Computed values

r²SCAN on r²SCAN+rVV10 geometries gives reacted SiMe3(OMe) (split into C3H9Si (on N) and CH3O (on Ta)) on structurally distorted (100)-oriented cubic TaN with a bare surface (coverage 0.65 per nm²) (remark: the thin slab distorts; the surface is metastable, as it has a lower form; other products may be lower) a WF after adsorption of 2.94 eV.
r²SCAN on r²SCAN+rVV10 geometries predicts that intact adsorbed SiH4 on W(110) (clean surface) (coverage 0.88 per nm²) (remark: partly dissociated, with a bond stretched by over 18%; at best metastable, as a reacted form is lower) has a WF after adsorption of 4.68 eV.
r²SCAN on r²SCAN+rVV10 geometries gives the adsorbed product of the step H2 → H* + H* (H2 dissociates at a bond to H) on Pt(111) (clean surface) (coverage 0.94 per nm²) (remark: the program warned about the relaxation's electronic state; the product may have lower forms) a WF after adsorption of 5.73 eV.
r²SCAN on r²SCAN+rVV10 geometries gives reacted Sn(NMe2)4 (split into C6H18N3Sn (on Cu) and C2H6N (on Cu)) on Cu(100) (clean surface) (coverage 0.99 per nm²) (remark: other products may be lower) a WF after adsorption of 3.87 eV.
r²SCAN on r²SCAN+rVV10 geometries predicts that reacted SiMeCl3 (split into CH3Cl2Si (on Ti) and Cl (on Ti)) on clean (100) surface of TiN (coverage 0.86 per nm²) (remark: other products may be lower) has a WF after adsorption of 3.92 eV.
r²SCAN on r²SCAN+rVV10 geometries gives intact adsorbed TiF4 on clean C54-TiSi₂(001) (coverage 0.64 per nm²) (remark: the thin slab distorts; the surface is metastable, as it has a lower form) a WF after adsorption of 4.53 eV.